Simulation summary

intermetallic Zr2Ag2In3Sn [#69]
functional: r²SCAN
cell volume per atom: 20.8 Å³ per atom

Ca4AlSn3 [I4/mcm]
functional: PET-OMat-S (machine-learned potential)
cell volume per atom: 28.1 Å³ per atom

Nb4Co6GaGe [P-6m2]
functional: PET-OMat-S (machine-learned potential)
cell volume per atom: 13.3 Å³ per atom

calcium palladium germanide CaPdGe [#14]
functional: r²SCAN
cell volume per atom: 20.6 Å³ per atom

Cu2InAlS2Se2 [C2]
functional: MACE-MPA-0 (machine-learned potential)
cell volume per atom: 22.0 Å³ per atom

Cs2Ba2AsSb [#99]
functional: GGA-PBEsol
cell volume per atom: 46.8 Å³ per atom

U4Ir4TlIn [P4/m]
functional: PET-OMat-S (machine-learned potential)
cell volume per atom: 21.0 Å³ per atom

intermetallic Hf6Zn7 [#166]
functional: GGA-PBEsol
cell volume per atom: 16.8 Å³ per atom